First-principles data

Calculations on the pre-reaction complex of the gas-phase protolysis TiI4 + PH3 → Ti(PH2)I3 + HI (multiplicity = 1) with ωB97X-D3(BJ) yield a H-I internuclear distance for the bond formed in going from reactants to products of 3.50 angstrom and a Mayer bond index of the H-I bond that the reaction creates of 0.00.
Calculations on the transition state of the gas-phase protolysis HfFI3 + HF → HfF2I2 + HI (singlet path) with ωB97X-D3(BJ) yield a forming H–I bond length of 1.79 angstrom and a H–I Mayer bond order (forming bond) of 0.63.